Calculated properties

crystal  space group  system  theory  remark  result
Fe₂NiSi  F4̄3m, no. 216  -  r²SCAN  -  bulk modulus 211 GPa
Be₂Ga₂O₅(101) surface  Ima2, no. 46  -  r²SCAN  may be polar  surface energy 1.26 J/m2
Bi₂HfO₄Se  P2₁/c, no. 14  -  r2SCAN+rVV10  -  energy of formation -2.11 eV/atom
FeCr(BO3)2  R-3  -  r2SCAN+U  -  shear modulus 114 GPa; Young's modulus 288 GPa
SrPb₄Te₅(001) surface  I4/m, no. 87  -  r2SCAN+rVV10  -  ionization energy 4.84 eV
Pt₃Bi₂Sb  P6₃/mmc, no. 194  -  r2SCAN, intrinsic part, bands filled at 300 K  two meshes differ by 26  spin Hall conductivity in r2SCAN with the spin along its own flow 2 ħ/e S/cm
ordered Mg₀.₂₅Hg₀.₇₅As₄  P1̄, no. 2  temperature: 600, carriers: electrons, doping: 19  r²SCAN  -  ratio of the best axis's peak power factor with electrons at 600 K by AMSET to the worst axis's at that doping 2.4; peak figure of merit with electrons at 600 K for an assumed lattice 1.14; electrons' deformation potential 1.4 eV; electronic permittivity, as AMSET was given it 15.2; static permittivity, as AMSET was given it 21.3; polar phonon's effective energy 8 meV
RbInSn₃Ge₂  Cmc2₁, no. 36  -  r²SCAN  -  shear modulus 28 GPa; Young's modulus 69 GPa
B₃O₂F₅  Cc, no. 9  -  GW (G0W0@r2SCAN)  -  calculated band gap 13.54 eV
PbTe  P63/mmc  temperature: 300, bands: hse06, carriers: holes, doping: 19  AMSET without the carriers' screening of phonons (r2SCAN's bands fitted to HSE06's, with spin-orbit coupling)  -  Seebeck coefficient with 10¹⁹ holes per cm³ at 300 K by AMSET 50 μV/K; peak power factor with holes at 300 K by AMSET 1.5 μW/(cm K²); peak power factor with holes at 300 K by AMSET along the best axis 1.9 μW/(cm K²); ratio of the best axis's peak power factor with holes at 300 K by AMSET to the worst axis's at that doping 3.5; peak figure of merit with holes at 300 K for an assumed lattice 0.04
YWMoO₆  P312, no. 149  -  r²SCAN  -  shear modulus 51 GPa; Young's modulus 138 GPa
Li₂Ti₃Pd₂CuIn₃(105) surface  I4̄m2, no. 119  -  r²SCAN  may be polar  surface energy 1.62 J/m2
CaMgMn₂O₄  Cmmm, no. 65  -  HSE06  -  calculated least direct gap 3.91 eV
Cu3ZnTe4  I-42m  -  r2SCAN+rVV10  -  volume 25.3 Å³/atom
CuPdO₂  Pmna, no. 53  -  r2SCAN+U  -  largest atomic moment 0.61 μB; magnetisation 0.00 T; lead of parallel spins over the best other order -30 meV per magnetic atom
Li₂Al₄Te₇  C2, no. 5  -  r²SCAN  -  volume 31.1 Å³/atom
Cu₂SiO₃  Pmmn, no. 59  -  r2SCAN+U+rVV10  -  static permittivity 10.9
LaSm₂Th₄N₇  R3̄m, no. 166  -  r²SCAN  -  density 10.13 g/cm³; energy above competing phases 6 meV/atom; states at Fermi level 0.29 per eV per atom
MgBeBN  P3̄m1, no. 164  spin-orbit: if heavy  phonons alone in r2SCAN, at 300 K  -  phonon-limited resistivity at 300 K 45.27 μΩ cm; mean free path of electrons at 300 K in r2SCAN, with any correction for spin-orbit coupling 10.3 nm
CdAl30SiSb32  P-42m  -  r2SCAN+rVV10  -  net moment 0.00 μB/atom
MgZn₂Se₃  Cc, no. 9  -  r²SCAN  -  energy of formation -1.05 eV/atom
Be₂(BO₃)F(0001) surface  R32, no. 155  -  r²SCAN  -  ionization energy 9.02 eV
CsRbHfO₃  P2₁/m, no. 11  -  r²SCAN  -  electronic permittivity by r2SCAN 3.12
Sn₁₁GeSe₂₄  P3̄m1, no. 164  -  r²SCAN  -  volume 26.9 Å³/atom
AlCrO₃(112̄3) surface  R3c, no. 161  -  r2SCAN+U  may be polar  surface energy 2.11 J/m2
KCu₄S₃  P4/mmm, no. 123  -  r²SCAN  -  net moment 0.00 μB/atom
GaAl₂As₃  P3m1, no. 156  temperature: 300  Boltzmann equation in PET-MAD, on a structure that the potential relaxed and DFT didn't  -  share of the lattice thermal conductivity that is tunnelling between modes at 300 K by the Boltzmann equation in a learned potential 0.28 %; share of the heat-carrying phonons' scattering that is by four-phonon collisions at 300 K by the Boltzmann equation in a learned potential 11.7 %; free path beyond which half of the heat is carried at 300 K by the Boltzmann equation in a learned potential 213.4 nm; lattice thermal conductivity along a at 300 K by the Boltzmann equation in a learned potential 45.98 W/(m K); lattice thermal conductivity along b at 300 K by the Boltzmann equation in a learned potential 45.98 W/(m K); lattice thermal conductivity along c at 300 K by the Boltzmann equation in a learned potential 36.17 W/(m K)
KHf₂Zr₄As₃Te₆  Amm2, no. 38  -  r²SCAN  -  net moment 0.00 μB/atom
Hf₃W₂Si₃B(112̄0) surface  P6₃/mcm, no. 193  -  r²SCAN  -  work function 4.28 eV
GeSb₂Te  R3m, no. 160  temperature: 300  Boltzmann equation in r2SCAN+rVV10  relaxed again to a c axis 7% shorter than its try's  mean lattice thermal conductivity at 300 K by the Boltzmann equation in r2SCAN 3.36 W/(m K); lattice thermal conductivity in its worst direction at 300 K by the Boltzmann equation in r2SCAN 1.02 W/(m K); ratio of the best direction's lattice thermal conductivity to the worst's at 300 K by the Boltzmann equation in r2SCAN 4.44; mean width of the phonons, as a share of their frequency, at 300 K by the Boltzmann equation in r2SCAN 1.38 %; share of the lattice thermal conductivity that is tunnelling between modes at 300 K by the Boltzmann equation in r2SCAN 1.75 %
Li₁₂Ca₂La₂Te₃  P4/nmm, no. 129  -  PBEsol  -  volume 25.3 Å³/atom
Li₂FeAuO₄  P2/m, no. 10  -  r2SCAN+U  -  energy of formation -1.36 eV/atom